Calculated properties

* Cl on O's site in amorphous InGaZnO4 of low density (4.75 g/cm³), at an O site originally bonded to Ga at 1.83 Å, Zn at 2.00 Å, In at 2.06 Å: r²SCAN (remark: a learned potential made the glass; not checked against measurements; one site in one model; the ion has left its site, so it's more like an interstitial near a neutral vacancy) transition level below conduction band (+1/-1) -0.45 eV